DFT results

TaCr2S6 (P-31m)
functional: SCAN+rVV10
remark: doubtful: the cell and its end members may not have kept one structure
enthalpy of mixing ΔH_mix from the P-3m1 end members TaS2 and CrS2: -271.3 meV/atom